First-principles data

When a surface Hf atom (bonded to 4 O and 2 F, and to Cl of the adsorbate; 1.0 Å below the adsorbate-free surface's top heavy atom) beside intact adsorbed HfCl4 on surface-fluorinated monoclinic HfO2(001) bearing 7.6 bridging fluorine atoms per square nanometer (0.95 nm⁻² coverage) is calculated with PBEsol ΔSCF on r2SCAN+rVV10 geometries (remark: its lab check passed, but had no case like this; one of several forms of this termination; the surface is metastable, as it has a lower form; its calibration, in a metal, may not carry over; less sure for a transition metal in a compound), the core-level Hf 4f7/2 binding energy (from the vacuum level of the adsorbate-free surface, calibrated to one measured line) is 22.19 eV.
When the reaction O-H* + Hf(NMe2)4 → O-Hf(NMe2)3* + HNMe2 (Hf(NMe2)4 = tetrakis(dimethylamido)hafnium) at a full inhibitor layer of butylphosphonic acid (bound by BuPO3H2 + OH* → PC4H10O3* + H2O; 3.4 per nm²) on a-TiO2 with a surface OH coverage of 4.1 per nm² (A = 1.46 nm², P = 10 Pa) is calculated with transition-state theory on rev-vdW-DF2//r2SCAN+rVV10 (remark: not checked against measurements; from a constrained structure, not a true saddle; one patch of a glass that a learned potential made; the final products' energy is unknown; with estimated vibrations), the log10 of the net rate per site in s⁻¹, ignoring competing reactions (150 °C) is -71.3, the log10 of the net rate per site in s⁻¹, ignoring competing reactions (250 °C) is -58.9 and the log10 of the net rate per site in s⁻¹, ignoring competing reactions (350 °C) is -50.4.
We ran r²SCAN on a Zn atom (bonded to 4 O at 1.93 to 2.14 Å) in a-GaZnO (Ga:Zn = 1:5) (non-defective cell, melt-quench realization 2) (remark: such values missed their lab check; a learned potential made the glass) and found that its quadrupole coupling C_Q of ⁶⁷Zn is -20.7 MHz and its field-gradient asymmetry η is 0.48.
When gaseous CF3CCCF2 is calculated with ωB97M-V//ωB97X-D3(BJ) (remark: not checked against measurements), the adiabatic ionization energy is 8.57 eV.